{"formula": "orthorhombic strontium hafnium oxide Sr₂HfO₄", "sg": "Pbam, #55", "xc": "r²SCAN", "bulk-to-shear modulus ratio": 1.94, "longitudinal speed of sound [km/s]": 5.55, "transverse sound velocity [km/s]": 3.07, "vm [km/s]": 3.42, "Debye temperature θD [K]": 415, "minimum lattice thermal conductivity κ_min [W/mK]": 1.1}
{"formula": "ThZr2F12", "sg": "C2/m", "xc": "HSE", "theoretical minimum direct band gap [eV]": 8.13, "theoretical energy gap including spin-orbit interaction [eV]": 8.10, "theoretical minimum vertical band gap in the presence of SOC [eV]": 8.14}
{"formula": "orthorhombic europium iodide EuI₂", "sg": "Pnma, #62", "case": "recoil-free γ-ray resonance absorption by europium-151", "xc": "r2SCAN+rVV10", "isomer shift at Eu nuclei (EuF₃ standard) [mm/s]": -13.9, "Eu Mössbauer quadrupole coupling constant e²qQ [mm/s]": -4.97, "Vzz(Eu) [×10²¹ V/m²]": -3.96, "asymmetry parameter η of the Eu EFG tensor": 0.77}
{"formula": "orthorhombic Na₃POSe₃", "sg": "Cmc2₁, #36", "xc": "r2SCAN shifted to the HSE06 gap", "photon energy hν at the 1 per micron onset of direct absorption [eV]": 3.29, "theoretical E_onset − Eg [eV]": 0.29, "photon energy hν at the 10 per micron onset of direct absorption [eV]": 3.70, "direct absorption coefficient at 589 nm [per μm]": 0.00, "ideal PCE at 0.5 μm absorber thickness (direct transitions only) [%]": 2.2}